At the HSE06 level, stannite-type Cu₂HgSnSe₄ (+1.2% biaxial strain in the (001) plane) shows a calculated bandgap energy of 0.26 eV. In experiments on unstrained Cu2HgSnSe4 (tetragonal, I-42m), the band gap is 0.17 eV.
At the HSE06 level, Cu₃AsS₂Se₂ (Fmm2) (+2.4% biaxial strain in the (100) plane, other dimensions held) shows a calculated bandgap energy of 0.00 eV.
According to LDA, 1T-HfSe2 (P-3m1) (remark: doubtful: the gap is so narrow that the bands may be crossed or inverted) has a calculated bandgap energy of 0.05 eV. In the lab, it shows a band gap of 1.13 eV (n-type).
At the HSE06 level, Nb₂AuAl₃ (R-3m) (on the lattice of Nb2NiAl3) shows a calculated bandgap energy of 0.00 eV.
According to HSE06, Ca₂CuWO₆ (C2/m) has a calculated bandgap energy of 3.15 eV.
According to PBEsol+SOC, FePb₄ (P4/mcc) (on the lattice of FeSn4) has a calculated bandgap energy of 0.00 eV.
According to DD-RSH-CAM, RbLi₂YCl₆ (R-3) (on the lattice of RbLi2BiCl6) has a calculated bandgap energy of 9.07 eV.
According to HSE06, Ti₄GaSiC₂ (P-6m2) (on the lattice of Ti4CdSiC2) has a calculated bandgap energy of 0.00 eV.
At the HISS level, UAsTe (P4/nmm) (+1.5% biaxial strain in the (001) plane) shows a calculated bandgap energy of 0.00 eV. Measurements on unstrained UAsTe (UGeTe type, I4/mmm) find a band gap of 0 eV (metallic, no gap).
According to GW (G0W0@r2SCAN), H₂Cd₂O₃ (P-3m1) has a calculated bandgap energy of 2.07 eV.
At the r2SCAN+rVV10 level, La₄Ni₆Au₂SiGe₇ (I-42m) (+1% biaxial strain in the (001) plane) shows a calculated bandgap energy of 0.00 eV.
According to HSE12s+SOC, L10 TiIr (-2.4% uniaxial strain along [001]) has a calculated bandgap energy of 0.00 eV. In experiments on unstrained TiIr (phase not stated), the band gap is 0 eV (a metal, no gap).